Simulation summary

rev-vdW-DF2 predicts that an ordered monolayer of the phosphonic acid C6H7O3P (R-PO(OH)2 → RPO3* + H2, R = phenyl) on bare Ag(111) (3.97 molecules per nm², 2 per cell) (remark: not checked against measurements) has an average reaction energy per adsorbate (uncoated surface and gas as reference, negative = favourable) of 0.00 eV, an areal reaction energy ΔE/A (uncoated surface and gas as reference, ΔE < 0 favorable) of 0.0 eV/nm² and a work function of the unfunctionalized surface of 4.80 eV. PBEsol on HSE06 geometries predicts that the vacancy-La pair (v$_{\mathrm{O}}$–La$_{\mathrm{Zr}}$) in baddeleyite (zirconium(IV) oxide) (charge -2, spin 1/2, on the O site with 3 Zr at a mean 2.09 Å, about C1 symmetry, nucleus: Zr with 7 O at 2.11 to 2.26 Å, 3.27 Å from the atom with the most spin) (remark: not checked against measurements) has a ⁹¹Zr nuclear quadrupole coupling constant (NQCC) of -16.4 MHz. rev-vdW-DF2 gives the band of the skeletal bend at CH bonded to two C and Ir (mixed with the C-C stretch of CH3 bonded to C; the lower in wavenumber of 2 such; one mode per cell) at the reacting site after the step Pt(MeCp)Me3 → Pt(MeCp)Me2* + Me* on bare Ir(111) (1.0 nm² cell) (remark: not checked against measurements; other bonds also changed, which the equation doesn't show; the product may have lower forms) an IR intensity per cell with the field normal to the surface of 0.0 km/mol. harmonic transition-state theory on rev-vdW-DF2 gives the reaction N2H4* → 2 NH2* on Mo(321) precovered with 2.7 CH2CHCH2 per nm² (1.11 nm² cell) (remark: this method missed its lab check on clean surfaces' barriers) a log10 of the reverse rate constant in s⁻¹ at 300 °C, per site at unit coverages of -16.7. rev-vdW-DF2 predicts that MoO$_{2}$Br$_{2}$ adsorbed on the CH$_{3}$-precovered Si-terminated Mo$_{3}$Si(110) surface (7.4 CH$_{3}$/nm²) (surface cell area 1.35 nm²) (remark: the surface itself rearranges; the layer rearranges into a higher form than its reference, and a lower one may exist; the layer has a lower arrangement that the search missed) has a q$_{Bader}$(ads) of -2.63 e, a work-function difference between the surface with and without the adsorbate of 0.21 eV and a highest harmonic wavenumber of the adsorbate of 744 cm⁻¹. LAK on r²SCAN geometries predicts that a Zn atom (bonded to 4 O; 2.51 Å from the defect) at interstitial H (charge +1; as a hydroxyl; nearest metals Zn at 2.5 Å, Zn at 2.5 Å, In at 2.7 Å, In at 2.7 Å and In at 2.7 Å) in amorphous In-Ga-Zn oxide (In:Ga:Zn = 1:1:2) (remark: such values missed their lab check; a learned potential made the glass; includes a lasting rearrangement of the glass) has a ⁶⁷Zn NMR quadrupolar coupling parameter C_Q of -31.5 MHz. DD-r²SCAN gives Al-site vanadium in aluminium nitride (net spin moment: 2 μB for charge 0, 3 μB for charge -1) (remark: such values missed their lab check) an energy released on relaxing charge state 0 from the equilibrium geometry of charge state -1 to its own of 0.87 eV, a S (q = 0, from the q = -1 geometry) of 9.9, an accepting-mode phonon energy ħΩ for charge state 0, along the 0/-1 configuration coordinate of 82 meV, an energy released on relaxing charge state -1 from the equilibrium geometry of charge state 0 to its own of 0.83 eV, a S (q = -1, from the q = 0 geometry) of 10 and an accepting-mode phonon energy ħΩ for charge state -1, along the 0/-1 configuration coordinate of 74 meV. r²SCAN+rVV10 predicts that the ligand transfer O* + WOF4 → O-WOF3* + F*, which hands F to a top Zn atom (originally bonded to 3 O) on clean (10-10)-oriented slab of wurtzite ZnO (1.34 nm² surface cell) (remark: not checked against measurements; a higher saddle may lie on the way) has an intrinsic barrier from the adsorbed state of 0.64 eV, an E$_{TS}$ relative to the separated reactants of -1.96 eV and a backward reaction barrier of 0.16 eV. r²SCAN+rVV10 predicts that a free-standing (001) slab of antipolar orthorhombic (Pbca) Hf$_{0.5}$Zr$_{0.5}$O$_{2}$ with 6 cation layers (indices based on a 10.0 × 5.2 × 5.1 Å unit cell, alternating Hf/Zr layers, 2 substitution(s) of 2 F for one O per 53 Å² on each side) (remark: the same calculation in HSE06 missed its lab check; the k-mesh can miss a band edge) has a bulk-referenced ionization potential (average of the two surfaces) of 8.48 eV. HSE06//r²SCAN+rVV10 gives a rearranged form of fluorinated hexagonal La2O3(0001), with F (1.20 nm² cell) a highest occupied state of the slab's upper half relative to the vacuum level of -7.08 eV and a conduction band minimum of the slab's upper half relative to vacuum of -0.87 eV. rev-vdW-DF2 gives HfNI$_{3}$ on the Hf/N-terminated (100) surface of HfN a closest Hf(ads)–N(surf) contact of 2.17 Å, a shortest Hf-Hf bond length at the adsorbate/surface interface of 3.01 Å, a closest I(ads)–Hf(surf) contact of 2.98 Å, a closest N(ads)–Hf(surf) contact of 1.97 Å, a longest hafnium-iodine bond length in the adsorbate of 3.12 Å and a Hf-N bond length of the adsorbed species of 1.89 Å. B3LYP-D4/C-PCM predicts that the second transition state in the aqueous oxidation of the Ge-Si bond of Ge(SiH3)3-SiH3 (a cluster model of SiGe) by H2O2 with HF (3 further explicit waters, etchant at 1 mol/L, its parts already together, multistep oxidation; at this point: Ge-O forms, Ge-Si breaks, O-O breaks and 2 H transfers) has a length of the Ge–Si bond to the leaving group of 2.513 Å, a magnitude of the unstable-mode frequency of 471 cm⁻¹, a Ge···O distance for the bond being formed of 2.656 Å and an attack angle relative to the bond to the leaving group of 41 degrees.